Computed values

DFT-r2SCAN run on Cr2WMoN4 (P3m1) (remark: doubtful) finished: N(E) within ~0.4 eV of E_F = 0.571 states/eV per atom
DFT-PBE run on BiTaSe4 (I4_1/amd, #141) finished: E_form = -0.47 eV/atom
vdW-DF run on alpha-Pt2Si finished: N(E) within ~0.2 eV of E_F = 0.257 states/eV per atom, mean Fermi speed = 10.52 10⁵ m/s
DFT-PBE run on ScGa2AlO6 (Cm), +1.5% biaxial strain in the (100) plane, other dimensions held finished: nearest-neighbor distance averaged over all atoms = 1.898 Å, minimum first-shell coordination distance d_min of Ga = 1.834 Å, d_max from Ga to its first coordination shell = 1.984 Å
DFT-PBEsol run on ZrSeTe, 2D sheet, uniaxially strained in-plane by +1.6%, normal to a shortest lattice vector finished: N(E) within ~0.2 eV of E_F = 0.254 states/eV per atom, strain energy per atom = 0.900 meV atom⁻¹, 2D uniaxial stress σ (positive in tension) = 0.664 N/m
DFT-PBEsol run on alpha-Si3N4, under biaxial strain of -1.5% in the (11-20) plane finished: conduction-band effective mass = 0.68 m₀; vs observed: Si3N4 (amorphous): electron mass 0.5 m_e (film, approximate value)
DFT-PBEsol run on Be2MgZn2O5 (Cm, #8), (001) plane strained biaxially by +3%, remaining dimensions unchanged (remark: doubtful) finished: direction-averaged hole mass m_h (harmonic mean) = 1.757 m₀
PET-OMat-S (machine-learned potential) run on PbSi5C3Ge3 (P3m1, #156) (remark: without LO-TO splitting) finished: maximum zone-center phonon frequency (no LO-TO splitting) = 762 cm-1